First-principles data

Q: What does TASK give for Zn replacing Si near the interface of an amorphous SiO<sub>2</sub> layer on amorphous InGaZnO<sub>4</sub> (2.1 Å from interface 2 in a-SiO<sub>2</sub>, coordinated by 4 O) (remark: one site in one model; includes a wider rearrangement of the stack; involves a charge at which the stack's own anions bond to each other; not converged with the cell's size; the same calculation in HSE06 missed its lab check)?
A: The Fermi level above the amorphous InGaZnO<sub>4</sub> VBM at which charge states 0 and -2 have equal formation energy is 0.54 eV.